Calculated properties

1. In6P5As (Pmm2): DFT-PBEsol wavenumber of the lowest-lying optical phonon at the Brillouin zone centre (negative if imaginary) 44.11 cm^-1, isotropic average of the lattice thermal conductivity tensor at room temperature 33.89 W/(m K), isotopically pure lattice thermal conductivity κ_pure at room temperature, averaged over x, y and z 34.03 W/(m K)